First-principles data

According to RPBE//r2SCAN+rVV10, the reaction H2S(g) → SH* + H* (dissociative adsorption; SH goes to the Ga atom and H to the As atom) at two top atoms that face each other across a trough (bare Ga and bare As) on bare GaAs(110) surface (cell cross-section 1.35 nm² parallel to the surface) (remark: not checked against measurements) has an energy of adsorption before reaction, with negative values for bound states of -0.24 eV and an E(product) − E(separated reactants) of -0.07 eV.
At the r2SCAN+rVV10//rev-vdW-DF2 level, the reaction MoCp(CO)2(NO)* → MoCp(CO)2* + NO* on Mo(110) precovered with 6.8 O per nm² (1.75 nm² cell) (remark: the same calculation in rev-vdW-DF2 missed its lab check on clean surfaces' barriers; only an estimate, as no saddle converged) shows an E_TS relative to the gas-phase reactant of -5.14 eV and a transition-state destabilisation relative to the clean surface, both energies referenced to the gas (positive = less stable) of 1.12 eV.
At the HSE level, Al on Hf's site next to Al on Hf's site in monoclinic HfO2 (space group P21/c) (charge -1, spin 1/2, about C1 symmetry, nucleus: Hf with 7 O at 2.02 to 2.32 Å, 2.18 Å from the atom with the most spin) (remark: this charge is never the stable one; the isotropic part lacks core polarization) shows an isotropic hyperfine coupling constant of ¹⁷⁷Hf of -1.62 MHz and a ¹⁷⁷Hf dipolar HFC A_dip (A∥ = A_iso + 2A_dip) of 1.38 MHz.
At the r²SCAN level, Be diffusion by exchange with a vacancy in hafnium diboride (space group #191) (on the Hf sublattice, in a pair with one Hf vacancy) shows a Bader charge on Be at the saddle point of 1.48 e, a magnetic moment of Be at the transition state of 0 Bohr magnetons, a relaxation volume at the saddle point of -1.4 Å3, a shortest Be-B interatomic distance at the saddle point of 2.06 Å and a shortest Be-Hf interatomic distance at the saddle point of 2.53 Å.
According to r2SCAN+rVV10//rev-vdW-DF2, Co(CO)2 adsorbed on Si-terminated CoSi2(111) precovered with 2.7 Co per nm² (1.12 nm² of surface per periodic cell) (remark: the same calculation in rev-vdW-DF2 missed its lab check on clean surfaces; may include the slab's own magnetism; the program warned about an electronic state) has a formation energy ΔE_f with respect to solid cobalt and gaseous CH4, H2O and H2 of 3.34 eV and a change in adsorption energy relative to the clean surface (positive = weaker binding) of 0.69 eV.
According to r2SCAN ΔSCF on r2SCAN+rVV10 geometries, an O atom (in OH; bonded to H, and to As of the surface; donating an H bond to O) of reacted H2O2 (split into OH (on As) and OH (on Ga)) on bare In0.5Ga0.5As(110) surface (surface concentration Γ = 0.69 nm⁻²) (remark: not checked against measurements; the alloy is an ordered stand-in; other products may be lower) has an O 1s binding energy shift relative to the O atom bonded to H and O in gas-phase H2O2 of -5.25 eV, an initial-state O 1s binding-energy shift referenced to O with H and O neighbors in gas-phase H2O2 of -1.53 eV and a ΔE_final O 1s vs. O bonded to H and O in H2O2 vapour of -3.72 eV.
At the PBEsol on HSE06 geometries level, C on Si's site next to Ti on Si's site in 4H-SiC (space group P63mc) (4H polytype, charge -1, spin 1/2, on the quasi-cubic site of Si and the quasi-cubic site of Si, about C1 symmetry, nucleus: C with 4 C at 1.60 to 1.68 Å, part of the defect, 3.1 Å from the atom with the most spin) shows an isotropic ¹³C hyperfine coupling constant of 121 MHz, a dipolar ¹³C hyperfine coupling constant T (A∥ = a_iso + 2T) of 1.50 MHz and an atomic spin population (Voronoi partitioning) of 0.032 electrons.
According to LAK on r2SCAN geometries, an O atom (bonded to 1 In and 3 Zn at 1.94 to 2.18 Å) in a-In-Zn-O (cation ratio In:Zn = 1:2) (quenched, defect-free, sample ID 6) (remark: such values missed their lab check; a learned potential made the glass) has a ¹⁷O quadrupole coupling constant (C_Q) of 2.55 MHz.
At the r²SCAN level, N on O's site next to Sn on In's site in InGaZnO4 (space group P2/m) (with its cations ordered, on the In site with 6 O neighbours at a mean 2.19 Å and the O site with 1 Ga + 3 In neighbours at a mean 2.15 Å, net spin 1 μB at charge +3 and 2 μB at charge +2, in a metastable form at charge +2) (remark: it has rearranged away from the named sites; one charge is never the lowest (negative U); the pair isn't bound at some charges; one vibration describes it poorly; such values missed their lab check) shows a mean number of phonons emitted (Huang–Rhys factor) on relaxing in charge state +3 from the charge +2 geometry of 49, an effective phonon energy ħΩ in charge state +3, along the +3/+2 configuration coordinate of 21 meV and an effective phonon energy ħΩ in charge state +2, along the +3/+2 configuration coordinate of 17 meV.
At the r²SCAN level, La on Zr's site next to N on O's site in HfZrO4 (space group Pc) (polar orthorhombic phase, Hf and Zr in alternate (001) planes, charge 0, on the O site with 2 Zr at 2.04 to 2.16 Å and 1 Hf at 2.13 Å) shows an average partial charge from Bader analysis of 2 oxygen atoms 2.9 Å away from the defect center of -1.33 e, an average partial charge from Bader analysis of 2 oxygen atoms 3.1 Å away from the defect center of -1.33 e, an average partial charge from Bader analysis of 2 oxygen atoms 3.4 Å away from the defect center of -1.34 e, a Bader effective charge of an individual O atom at a distance of 3.7 Å from the defect center of -1.33 e, a Bader effective charge of an individual Zr atom at a distance of 3.7 Å from the defect center of 2.66 e and a Bader effective charge of an individual O atom at a distance of 4.5 Å from the defect center of -1.35 e.
At the HISS level, carbon interstitial near the interface of nitrided SiO2 on polar 4H-SiC surfaces (0.6 Å into the amorphous SiO2 from interface 2, the C face, (000-1), of 4H-SiC against nitrided SiO2, bonded to 1 C + 1 O at charge +2, bonded to 1 C + 1 O + 1 Si at charge -2) (remark: one site in one model; one charge is only metastable; includes a wider rearrangement of the stack; the defect moves or rebonds away from this site; the same calculation in HSE06 missed its lab check) shows a (-1/-2) charge transition level above the VBM of 4H-SiC of 4.85 eV.
According to HSE, C on O's site next to Zr on Si's site in alpha-quartz SiO2 (space group P3221) (charge +1, spin 1/2, about C1 symmetry, nucleus: O with 1 C at 1.35 Å and 1 Si at 1.65 Å, 1.35 Å from the atom with the most spin) (remark: a lower, rearranged state exists) has a site-projected net spin of p character (PAW sphere) of 0.098 electrons.
At the DD-PBE0 level, oxygen vacancy in amorphous indium–niobium oxide (In:Nb atomic ratio 5:1) (remark: a learned potential made the glass; not checked against measurements; only 5 of 12 sites gave a value; in r2SCAN it would probably ionise first at most sites; a larger cell would probably lower r2SCAN's barrier at most sites) shows a σ over sites of the lowest single-hop barrier for vacancy migration, charge 0 of 0.34 eV.
At the optB88-vdW on rev-vdW-DF2 geometries level, an ordered monolayer of the sulfonic acid C6H6O3S (R-SO3H → RSO3* + ½ H2, R = phenyl) on pristine (100) facet of Cu (packing density 3.94 molecules/nm², 2 per supercell) (remark: not checked against measurements; noisy by about 0.05 eV) shows a φ (uncoated substrate) of 4.83 eV.
According to HSE, Cd on In's site next to Sn on In's site in zinc-blende InP (space group F-43m) (in its lowest form at each charge) has a ΔE_f (q = 0) at a hydrostatic volume change ΔV/V_0 = -1.5% of -1 meV, a ΔE_f (q = 0) at a hydrostatic volume change ΔV/V_0 = +1.5% of 0 meV, a strain-induced change in formation energy of the defect in charge state 0, most favourable orientation, (001) biaxial strain of -2% of -6 meV, a strain-induced change in formation energy of the defect in charge state 0, most favourable orientation, (001) biaxial strain of +2% of -8 meV, a formation energy at -1% strain under [110] uniaxial stress relative to the unstrained crystal, charge state 0, energetically most favourable orientation of -1 meV and a formation energy at +1% strain under [110] uniaxial stress relative to the unstrained crystal, charge state 0, energetically most favourable orientation of -2 meV.
At the RPBE level, Zr at the Mo(110)/TiN(111) coincidence interface with N-terminated TiN (interfacial solute density of one atom per 0.98 nm², 14:13 surface cells in coincidence at 0.8°, TiN side strained by 0.2% and -2.7%) (remark: the same calculation in r2SCAN missed its lab check; an idealized interface, with no sites tried inside the TiN; the fracture surfaces are metastable) shows a free-surface minus interface segregation energy per solute atom (Rice-Wang, negative = embrittling), with the solute on the TiN fracture surface of -2.58 eV.